Computed values

At the rev-vdW-DF2 level, Li2H6PtO6 (P-3) shows a calculated band gap of 2.50 eV. At the DFT-HSE06 level, the (11-20) surface of UBi2O6 (P-3m1) (5.8 Å film) shows a calculated band gap of 3.58 eV.